First-principles data

With r²SCAN+rVV10, we obtain for a gain peak (mostly the antisymmetric C-H stretch of CH3 bonded to C) in the infrared difference spectrum (after less before, reacting groups only, field normal to the surface, 20 cm-1 line width) of the step O-H* + SiMe3(OEt) → O-SiMe2(OEt)* + CH4 on amorphous SiO2 slab bearing 4.1 OH per square nanometer of surface (supercell cross-section 1.5 nm²) (remark: such values missed their lab check in r2SCAN+rVV10; one small patch, and a learned potential made the glass; the product may have lower forms) a harm. freq. of 3116 1/cm.